Relaxed structures from a DFT study of atomic H adsorbed on Al-terminated RuAl(100) precovered with 16.1 H per nm²

They can include metastable forms and reference structures, such as a clean host or a free molecule. Learned potentials proposed many of the starting structures, and made any amorphous part.

A slab (Al72H27Ru54), relaxed in rev-vdW-DF2 with the first 72 atoms held:
153
Lattice="12.6974 0 0 0 12.6974 0 0 0 25" pbc="T T F"
Al 0 0 6
Al 4.233 0 6
Al 8.465 0 6
Al 2.116 2.116 6
Al 6.349 2.116 6
Al 10.581 2.116 6
Al 0 4.233 6
Al 4.233 4.233 6
Al 8.465 4.233 6
Al 2.116 6.349 6
Al 6.349 6.349 6
Al 10.581 6.349 6
Al 0 8.465 6
Al 4.233 8.465 6
Al 8.465 8.465 6
Al 2.116 10.581 6
Al 6.349 10.581 6
Al 10.581 10.581 6
Ru 2.116 0 7.496
Ru 6.349 0 7.496
Ru 10.581 0 7.496
Ru 0 2.116 7.496
Ru 4.233 2.116 7.496
Ru 8.465 2.116 7.496
Ru 2.116 4.233 7.496
Ru 6.349 4.233 7.496
Ru 10.581 4.233 7.496
Ru 0 6.349 7.496
Ru 4.233 6.349 7.496
Ru 8.465 6.349 7.496
Ru 2.116 8.465 7.496
Ru 6.349 8.465 7.496
Ru 10.581 8.465 7.496
Ru 0 10.581 7.496
Ru 4.233 10.581 7.496
Ru 8.465 10.581 7.496
Al 0 0 8.993
Al 4.233 0 8.993
Al 8.465 0 8.993
Al 2.116 2.116 8.993
Al 6.349 2.116 8.993
Al 10.581 2.116 8.993
Al 0 4.233 8.993
Al 4.233 4.233 8.993
Al 8.465 4.233 8.993
Al 2.116 6.349 8.993
Al 6.349 6.349 8.993
Al 10.581 6.349 8.993
Al 0 8.465 8.993
Al 4.233 8.465 8.993
Al 8.465 8.465 8.993
Al 2.116 10.581 8.993
Al 6.349 10.581 8.993
Al 10.581 10.581 8.993
Ru 2.116 0 10.489
Ru 6.349 0 10.489
Ru 10.581 0 10.489
Ru 0 2.116 10.489
Ru 4.233 2.116 10.489
Ru 8.465 2.116 10.489
Ru 2.116 4.233 10.489
Ru 6.349 4.233 10.489
Ru 10.581 4.233 10.489
Ru 0 6.349 10.489
Ru 4.233 6.349 10.489
Ru 8.465 6.349 10.489
Ru 2.116 8.465 10.489
Ru 6.349 8.465 10.489
Ru 10.581 8.465 10.489
Ru 0 10.581 10.489
Ru 4.233 10.581 10.489
Ru 8.465 10.581 10.489
Al 10.582 2.088 11.922
Al 8.445 4.208 11.922
Al 6.322 6.323 11.919
Al 10.607 6.375 11.919
Al 8.485 8.489 11.922
Al 6.348 10.609 11.922
Al 4.234 0.009 11.979
Al 8.465 0 11.968
Al 2.134 2.12 11.977
Al 6.339 2.119 11.971
Al 0.031 4.236 11.96
Al 4.227 4.232 11.986
Al 2.116 6.349 11.979
Al 0.005 8.466 11.986
Al 4.201 8.462 11.96
Al 2.098 10.577 11.977
Al 10.591 10.578 11.971
Al 12.695 12.689 11.979
Ru 10.594 4.231 13.426
Ru 8.465 6.349 13.437
Ru 6.336 8.467 13.427
Ru 2.116 0 13.519
Ru 6.357 0.011 13.54
Ru 0.023 2.12 13.508
Ru 4.246 2.123 13.542
Ru 8.444 2.105 13.539
Ru 2.11 4.238 13.541
Ru 0.004 6.343 13.536
Ru 4.228 6.354 13.536
Ru 2.122 8.459 13.541
Ru 4.21 10.577 13.508
Ru 8.486 10.593 13.539
Ru 12.684 10.574 13.542
Ru 10.573 12.686 13.54
Ru 6.355 4.232 13.56
Ru 10.575 8.466 13.56
Al 10.599 2.159 14.662
Al 8.541 4.275 14.695
Al 10.549 6.289 14.696
Al 6.381 6.409 14.696
Al 8.389 8.423 14.695
Al 6.331 10.539 14.662
Al 0.013 -0.001 14.96
Al 4.22 0.001 14.96
Al 8.465 0 14.988
Al 2.127 2.119 14.969
Al 6.331 2.116 15.002
Al 4.215 4.237 14.982
Al 12.654 4.228 14.969
Al 2.116 6.349 14.987
Al 0.017 8.461 14.982
Al 4.276 8.47 14.969
Al 2.106 10.578 14.969
Al 10.599 10.582 15.002
H 2.116 0 15.187
H 10.577 0.021 15.214
H 0.047 2.1 15.179
H 4.237 2.116 15.21
H 8.455 2.102 15.218
H 2.088 4.233 15.208
H 6.356 4.245 15.236
H 4.212 6.344 15.205
H 0.021 6.353 15.205
H 2.145 8.464 15.208
H 10.575 8.453 15.236
H 4.185 10.597 15.179
H 8.476 10.595 15.218
H 12.693 10.581 15.21
H 6.353 12.676 15.214
H 8.465 0 16.583
H 12.644 0.061 16.55
H 2.118 2.111 16.558
H 6.404 2.156 16.593
H 12.565 4.214 16.564
H 4.279 4.287 16.572
H 2.116 6.349 16.576
H 12.651 8.41 16.572
H 4.364 8.483 16.564
H 10.526 10.541 16.593
H 2.114 10.586 16.558
H 4.285 12.636 16.55

A slab (Al72H27Ru54), relaxed in rev-vdW-DF2 with the first 72 atoms held:
153
Lattice="12.6974 0 0 0 12.6974 0 0 0 25" pbc="T T F"
Al 0 0 6
Al 4.233 0 6
Al 8.465 0 6
Al 2.116 2.116 6
Al 6.349 2.116 6
Al 10.581 2.116 6
Al 0 4.233 6
Al 4.233 4.233 6
Al 8.465 4.233 6
Al 2.116 6.349 6
Al 6.349 6.349 6
Al 10.581 6.349 6
Al 0 8.465 6
Al 4.233 8.465 6
Al 8.465 8.465 6
Al 2.116 10.581 6
Al 6.349 10.581 6
Al 10.581 10.581 6
Ru 2.116 0 7.496
Ru 6.349 0 7.496
Ru 10.581 0 7.496
Ru 0 2.116 7.496
Ru 4.233 2.116 7.496
Ru 8.465 2.116 7.496
Ru 2.116 4.233 7.496
Ru 6.349 4.233 7.496
Ru 10.581 4.233 7.496
Ru 0 6.349 7.496
Ru 4.233 6.349 7.496
Ru 8.465 6.349 7.496
Ru 2.116 8.465 7.496
Ru 6.349 8.465 7.496
Ru 10.581 8.465 7.496
Ru 0 10.581 7.496
Ru 4.233 10.581 7.496
Ru 8.465 10.581 7.496
Al 0 0 8.993
Al 4.233 0 8.993
Al 8.465 0 8.993
Al 2.116 2.116 8.993
Al 6.349 2.116 8.993
Al 10.581 2.116 8.993
Al 0 4.233 8.993
Al 4.233 4.233 8.993
Al 8.465 4.233 8.993
Al 2.116 6.349 8.993
Al 6.349 6.349 8.993
Al 10.581 6.349 8.993
Al 0 8.465 8.993
Al 4.233 8.465 8.993
Al 8.465 8.465 8.993
Al 2.116 10.581 8.993
Al 6.349 10.581 8.993
Al 10.581 10.581 8.993
Ru 2.116 0 10.489
Ru 6.349 0 10.489
Ru 10.581 0 10.489
Ru 0 2.116 10.489
Ru 4.233 2.116 10.489
Ru 8.465 2.116 10.489
Ru 2.116 4.233 10.489
Ru 6.349 4.233 10.489
Ru 10.581 4.233 10.489
Ru 0 6.349 10.489
Ru 4.233 6.349 10.489
Ru 8.465 6.349 10.489
Ru 2.116 8.465 10.489
Ru 6.349 8.465 10.489
Ru 10.581 8.465 10.489
Ru 0 10.581 10.489
Ru 4.233 10.581 10.489
Ru 8.465 10.581 10.489
Al 2.121 6.333 11.924
Al 10.572 6.328 11.924
Al 0.002 8.441 11.916
Al 4.249 8.467 11.929
Al 2.143 10.599 11.919
Al 10.549 10.604 11.919
Al 0.001 0.033 11.963
Al 4.236 0.009 11.973
Al 2.112 2.118 11.976
Al 6.349 2.114 11.986
Al 10.586 2.118 11.975
Al 0 4.221 11.977
Al 4.233 4.217 11.97
Al 8.465 4.229 11.979
Al 6.352 6.35 11.961
Al 8.45 8.466 11.963
Al 6.351 10.58 11.973
Al 8.461 12.696 11.981
Ru 0 10.588 13.408
Ru 2.111 0.005 13.529
Ru 10.588 0.002 13.527
Ru 0 2.107 13.548
Ru 4.225 2.113 13.527
Ru 8.473 2.113 13.523
Ru 2.11 4.229 13.534
Ru 6.348 4.24 13.528
Ru 10.589 4.232 13.533
Ru 0.001 6.349 13.544
Ru 4.256 6.328 13.509
Ru 8.439 6.355 13.522
Ru 2.1 8.466 13.497
Ru 6.369 8.465 13.544
Ru 10.585 8.469 13.451
Ru 4.237 10.599 13.528
Ru 8.458 10.57 13.539
Ru 6.348 12.684 13.533
Al 2.136 6.373 14.692
Al 10.556 6.393 14.679
Al 4.21 8.466 14.672
Al 12.665 8.549 14.723
Al 10.627 10.546 14.69
Al 2.06 10.561 14.698
Al 4.238 0.018 14.977
Al 8.464 0.006 14.965
Al 2.113 2.113 14.979
Al 6.354 2.114 14.95
Al 10.58 2.112 14.977
Al 4.242 4.202 14.97
Al 8.46 4.216 14.96
Al 12.695 4.198 14.981
Al 6.357 6.346 14.986
Al 8.528 8.468 14.979
Al 6.357 10.581 14.986
Al 12.695 12.645 14.959
H 2.131 0.021 15.2
H 10.568 0.012 15.197
H -0.001 2.076 15.216
H 4.229 2.11 15.195
H 8.469 2.112 15.191
H 6.349 4.241 15.197
H 2.116 4.257 15.208
H 10.583 4.263 15.207
H 4.263 6.308 15.188
H 8.421 6.332 15.194
H 12.694 6.307 15.225
H 6.377 8.46 15.216
H 4.234 10.61 15.205
H 8.451 10.591 15.21
H 6.347 12.69 15.201
H 6.348 2.119 16.54
H 8.509 4.297 16.55
H 2.112 2.117 16.568
H 10.586 2.115 16.566
H 0.005 4.323 16.573
H 4.178 4.295 16.559
H 6.287 6.401 16.577
H 8.587 8.444 16.576
H 6.294 10.525 16.577
H 0.004 12.508 16.553
H 4.176 12.646 16.566
H 8.513 12.643 16.555

A slab (Al72H26Ru54), relaxed in rev-vdW-DF2 with the first 72 atoms held:
152
Lattice="12.6974 0 0 0 12.6974 0 0 0 25" pbc="T T F"
Al 0 0 6
Al 4.233 0 6
Al 8.465 0 6
Al 2.116 2.116 6
Al 6.349 2.116 6
Al 10.581 2.116 6
Al 0 4.233 6
Al 4.233 4.233 6
Al 8.465 4.233 6
Al 2.116 6.349 6
Al 6.349 6.349 6
Al 10.581 6.349 6
Al 0 8.465 6
Al 4.233 8.465 6
Al 8.465 8.465 6
Al 2.116 10.581 6
Al 6.349 10.581 6
Al 10.581 10.581 6
Ru 2.116 0 7.496
Ru 6.349 0 7.496
Ru 10.581 0 7.496
Ru 0 2.116 7.496
Ru 4.233 2.116 7.496
Ru 8.465 2.116 7.496
Ru 2.116 4.233 7.496
Ru 6.349 4.233 7.496
Ru 10.581 4.233 7.496
Ru 0 6.349 7.496
Ru 4.233 6.349 7.496
Ru 8.465 6.349 7.496
Ru 2.116 8.465 7.496
Ru 6.349 8.465 7.496
Ru 10.581 8.465 7.496
Ru 0 10.581 7.496
Ru 4.233 10.581 7.496
Ru 8.465 10.581 7.496
Al 0 0 8.993
Al 4.233 0 8.993
Al 8.465 0 8.993
Al 2.116 2.116 8.993
Al 6.349 2.116 8.993
Al 10.581 2.116 8.993
Al 0 4.233 8.993
Al 4.233 4.233 8.993
Al 8.465 4.233 8.993
Al 2.116 6.349 8.993
Al 6.349 6.349 8.993
Al 10.581 6.349 8.993
Al 0 8.465 8.993
Al 4.233 8.465 8.993
Al 8.465 8.465 8.993
Al 2.116 10.581 8.993
Al 6.349 10.581 8.993
Al 10.581 10.581 8.993
Ru 2.116 0 10.489
Ru 6.349 0 10.489
Ru 10.581 0 10.489
Ru 0 2.116 10.489
Ru 4.233 2.116 10.489
Ru 8.465 2.116 10.489
Ru 2.116 4.233 10.489
Ru 6.349 4.233 10.489
Ru 10.581 4.233 10.489
Ru 0 6.349 10.489
Ru 4.233 6.349 10.489
Ru 8.465 6.349 10.489
Ru 2.116 8.465 10.489
Ru 6.349 8.465 10.489
Ru 10.581 8.465 10.489
Ru 0 10.581 10.489
Ru 4.233 10.581 10.489
Ru 8.465 10.581 10.489
Al 0 0.026 11.926
Al 4.235 4.205 11.924
Al 2.097 6.326 11.923
Al 12.672 8.44 11.923
Al 4.258 8.492 11.923
Al 2.137 10.606 11.928
Al 8.446 0.016 11.974
Al 2.116 2.115 11.97
Al 6.349 2.109 11.983
Al 10.581 2.126 11.983
Al 8.483 4.237 11.984
Al 12.686 4.235 11.973
Al 10.574 6.347 11.99
Al 6.382 6.351 11.964
Al 8.464 8.444 11.976
Al 6.333 10.582 11.984
Al 10.572 10.578 11.953
Al 4.241 12.692 11.974
Ru 4.249 6.349 13.429
Ru 2.116 8.466 13.441
Ru 12.679 10.582 13.436
Ru 2.137 0.011 13.545
Ru 0.005 2.125 13.543
Ru 4.227 2.102 13.543
Ru 8.465 2.107 13.53
Ru 2.095 4.221 13.539
Ru 6.373 4.236 13.514
Ru 10.593 4.24 13.547
Ru 6.356 8.463 13.539
Ru 10.574 8.477 13.539
Ru 8.472 10.574 13.459
Ru 6.339 12.687 13.543
Ru 10.555 12.687 13.51
Ru 0.003 6.351 13.562
Ru 8.459 6.364 13.553
Ru 4.236 10.582 13.57
Al 4.251 4.275 14.664
Al 2.193 6.391 14.695
Al 4.202 8.411 14.702
Al 0.029 8.528 14.705
Al 2.042 10.539 14.696
Al 12.675 12.65 14.671
Al 2.117 2.117 14.991
Al 6.37 2.111 14.97
Al 10.559 2.115 14.968
Al 8.475 4.235 14.973
Al 12.68 4.232 15.004
Al 6.315 6.348 14.977
Al 10.554 6.355 14.99
Al 8.466 8.539 14.992
Al 6.44 10.577 14.989
Al 10.548 10.586 14.98
Al 8.456 12.619 14.973
Al 4.253 12.688 15.01
H 2.127 0.022 15.223
H 6.324 0.026 15.209
H 10.573 0.047 15.178
H 0.001 2.092 15.216
H 4.232 2.13 15.215
H 8.465 2.084 15.196
H 2.107 4.22 15.218
H 6.391 4.216 15.185
H 10.588 4.233 15.215
H 0.001 6.364 15.237
H 8.436 6.38 15.219
H 10.601 8.43 15.205
H 6.337 8.451 15.207
H 4.272 10.561 15.243
H 10.639 2.047 16.558
H 2.117 2.122 16.586
H 6.292 2.174 16.559
H 8.467 4.227 16.562
H 0.058 4.273 16.594
H 6.208 6.337 16.572
H 10.633 6.41 16.58
H 8.468 8.492 16.583
H 6.317 10.531 16.579
H 10.722 10.601 16.57
H 4.179 12.663 16.601
H 8.468 12.674 16.564
